crystal  system  method  remark  result
bare monoclinic HfO2(-111)  N atom (in C4H12NSi; bonded to 2 C and Si, and to Hf of the surface) of the adsorbed product of the step SiH2(NEt2)2 → SiH2(NEt2)* + NEt2*, coverage 0.76 per nm²  HSE06 ΔSCF on r2SCAN+rVV10 geometries  its lab check passed, but had no case like this; the product may have lower forms  N 1s core ionization energy (relative to the vacuum level of the surface with no adsorbate, calibrated using one experimental peak) 404.43 eV
amorphous Si₂N₂O slab with 1.7 NH₂/nm², 3.4 OH/nm² and 3.4 NH/nm² on its surface  surface N atom (bonded to 2 H and Si, and to C of the adsorbate; donating 2 H bonds to N; 0.6 Å below the adsorbate-free surface's top heavy atom) beside intact adsorbed MeCHO, adsorbate coverage of 0.85 per nm²  HSE06 ΔSCF on r2SCAN+rVV10 geometries  its lab check passed, but had no case like this; one small patch, and a learned potential made the glass; the surface is metastable, as it has a lower form; at best metastable, as a reacted form is lower  N 1s core ionization energy (relative to the vacuum level of the surface with no adsorbate, calibrated using one experimental peak) 404.90 eV; EB(N 1s) − EB(substrate N 1s) 2.64 eV